DFT results

[r²SCAN] Sn₆V₆La (space group P6/mmm, No. 191): DOS(E_F) (with SOC) = 0.53 per eV per atom
[r2SCAN+rVV10] Bi₅Ba₈As (space group I-4, No. 82): DOS(E_F) (with SOC) = 0.53 per eV per atom